Simulation summary

| Formula | Space group | System | Method | Result |
|---|---|---|---|---|
| Mg₈TiSi₃S₁₆ | Pm | - | evGW0@r2SCAN | theoretical smallest direct gap 4.447 eV |
| Fr2NaLiSe2 | P-4m2 | +3% uniaxial strain along [100] | HSE | theoretical smallest direct gap 2.716 eV; median energy of the optical transitions 6.438 eV; energy relative to the unstrained cell 1.862 meV/atom; uniaxial stress, positive in tension 0.652 GPa |